First-principles data

Crystal; Space group; Functional; Ac 5f orbital occupancy per atom; Band center ε_5f − E_VBM of occupied Ac states [eV]; I 5p orbital occupancy per atom; Band center ε_5p − E_VBM of occupied I states [eV]
cesium thallium actinium iodide (CsTl2AcI6); R3, rhombohedral; r²SCAN+rVV10; 0.5; -2.31; 5.3; -1.47